DFT results

When grattarolaite (Fe3O3(PO4)) (R3m) is calculated with r²SCAN+U, the average voltage vs. Li down to 1.5 V is 2.18 V, the gravimetric Li capacity (1.5 V lower cut-off) is 583 mAh/g, the volume change on Li uptake down to 1.5 V is 37 % and the fraction of the capacity that full reduction of Fe could account for is 100 %.